First-principles data

Task: estimate the HSE06+rVV10 on r2SCAN+rVV10 geometries result for single Mo atom on free-standing graphene with a six-atom vacancy (one ring removed) whose 6 edge atoms are each terminated by one H (remark: the same calculation in r2SCAN+rVV10 missed its lab check; a lower state that displaces an atom of the sheet isn't counted).
Answer: binding energy (at its deepest site, against the free atom, positive if bound) 0.59 eV and energy relative to an adatom on the pristine sheet (at its deepest site) -0.32 eV

Q: What does optB88-vdW//rev-vdW-DF2 give for the reaction Ru(acac)2(CO)2* → Ru(acac)2(CO)* + CO* on Al-terminated RuAl(100) precovered with 1.9 acac per nm² (1.61 nm² cell, acac: acetylacetonate) (remark: the same calculation in rev-vdW-DF2 missed its lab check on clean surfaces' barriers; the barrier may be too high, as the path starts above the reactants' lowest state; the saddle has no imaginary mode on a rigid slab)?
A: The activation barrier from the adsorbed reactant is 1.43 eV.

Task: estimate the r2SCAN+rVV10//rev-vdW-DF2 result for CH$_2$C(NH$_2$)NH$_2$(ads) → CH$_2$C(NH)NH$_2$(ads) + H(ads) on NiSi(111) with mixed Ni/Si termination (remark: the same calculation in rev-vdW-DF2 missed its lab check; the surface itself rearranges).
Answer: activation barrier from the adsorbed reactant 0.74 eV and energy of the transition state relative to the gas-phase reactant -1.84 eV

Task: estimate the DD-r2SCAN + one-dimensional multiphonon theory with HSE06 coupling result for In on a lattice site adjacent to B on a lattice site in diamond cubic silicon [No. 227] (μ$_{tot}$(q = 0) = 0 μB, μ$_{tot}$(q = -1) = 1 μB) (remark: the spin is unsure; from an extrapolated curve; near or past the s-wave limit, so it only shows fast capture; such values missed their lab check badly, and real capture can be far faster).
Answer: direct multiphonon capture cross-section at 300 K (hole capture at charge -1) 4.2e-14 cm²

Q: What does r2SCAN give for amorphous Ta50C25N25 (remark: not checked against measurements; a learned potential made the glass)?
A: The density is 13.26 g/cm³ and the rough bulk modulus is 240 GPa.

Q: What does rev-vdW-DF2 give for the dissociation of adsorbed cyclo[C(CH$_2$CH$_3$)(SiH$_2$)CHCHCHCH] into adsorbed EtCp and SiH$_2$ on the Ni-terminated δ-Ni$_2$Si(100) surface (lattice parameters b < a < c) (remark: this method missed its lab check)?
A: The activation barrier from the adsorbed reactant is 1.03 eV.

Q: What does binary-encounter-Bethe (BEB) theory on Hartree-Fock orbitals with an ωB97M-V threshold give for gaseous SbMe2(iPr) (name: isopropyldimethylantimony) (remark: not checked against measurements)?
A: The total electron-impact ionization cross section at 70 eV is 18.8 Å², the total electron-impact ionization cross section at 100 eV is 18.0 Å², the total electron-impact ionization cross section at 200 eV is 13.8 Å², the total electron-impact ionization cross section at 500 eV is 7.90 Å² and the total electron-impact ionization cross section at 1000 eV is 4.74 Å².

Task: estimate the DD-RSH-CAM result for La at the B position in cubic boron nitride (remark: not converged with the cell's size).
Answer: zero phonon line (electron capture at charge +1) 5.38 eV, relaxation energy (electron capture at charge +1) 0.71 eV, mean phonon energy (electron capture at charge +1) 87 meV, lower bound on the Huang Rhys factor (electron capture at charge +1) 8.1, classical barrier to nonradiative capture (electron capture at charge +1) 7.73 eV and emission peak if radiative (electron capture at charge +1) 4.67 eV

Task: estimate the HSE06 on r2SCAN geometries result for the recoil ejection of O from the surface of fluorinated monoclinic HfO2(001), with 7.6 bridging F per nm² (PKA: O with 2 O–Hf bonds to the surface, depth from topmost atom: 0.21 Å, direction: outward normal, cell: 1.06 nm², temperature: 0 K) (remark: not checked against measurements).
Answer: frozen-atom removal energy (to take neutral O far away with every atom frozen) 9.47 eV

Task: estimate the r2SCAN result for near-interface N vacancy in SiO$_2$/GaN(1-100) (GaN side of interface 2, depth 3.4 Å, 4 Ga first neighbours) (remark: one site in one model; the same calculation in HSE06 missed its lab check).
Answer: effective correlation energy U (charge +2) -0.06 eV, effective correlation energy U (charge +1) 2.31 eV and effective correlation energy U (charge 0) 0.21 eV

Task: estimate the r2SCAN result for an O atom (bonded to 1 In and 2 Ga; 3.45 Å from the defect) at an O vacancy holding one H (charge +1; as H on metal; the missing O was bonded to 2 In and 2 Ga; nearest metals Ga at 1.8 Å, Ga at 2.2 Å, In at 2.3 Å, In at 2.7 Å and Ga at 3.5 Å) in amorphous In-Ga oxide (In:Ga = 1:2) (remark: not checked against measurements; a learned potential made the glass; includes a lasting rearrangement of the glass; without the cell's charged background, about 0.2 eV higher per unit of positive charge; with the core hole its sign may differ).
Answer: initial-state O 1s binding-energy shift (relative to its element's mean in the defect-free film) 0.45 eV and initial-state O 1s binding-energy shift (relative to the same atom without the defect) 0.03 eV

Q: What does r2SCAN+rVV10 give for a wurtzite ZnO (11-20) slab model (space group P63mc, 14 cation layers, no substrate) (before adsorption) (remark: not checked against measurements)?
A: The effective coordination number in cation layer 7 (counted from the surface, mean of both faces) is 4.0.

Q: What does scalar-relativistic MP2 give for a two-atom system of uncharged Se and Zr in free space (lowest electronic state found, relative to the separated-atom limit) (remark: not checked against measurements; less sure, as one determinant describes the pair poorly)?
A: The interaction energy (1.2 Å apart) is 73.02 eV.

Q: What does r2SCAN+rVV10 give for wurtzite Al$_{0.67}$Sc$_{0.33}$N with Si on 2.08% of the cation sites and C on 2.08% of the anion sites (zero pressure, one Al$_{31}$Sc$_{16}$SiCN$_{47}$ SQS)?
A: The volume per cation site is 22.99 Å³, the c/a ratio is 1.527 and the mean internal parameter u is 0.3962.

Q: What does BEEF-vdW on rescaled rev-vdW-DF2 geometries give for a layer of atomic O on the Rh(111) surface (O coverage of 10.6 atoms/nm²) (remark: the same calculation in rev-vdW-DF2 missed its lab check on pure metals)?
A: The mean adsorption energy per O atom (O taken from gaseous H2O minus H2, negative if exothermic) is 0.85 eV.

Task: estimate the PBE0-D3(BJ)//ωB97X-D3(BJ) result for the gas-phase dissociation GaCl2(dmp) → GaCl(dmp) + Cl (dmp: 3-dimethylaminopropyl) (remark: not checked against measurements).
Answer: bond dissociation energy at 0 K 4.62 eV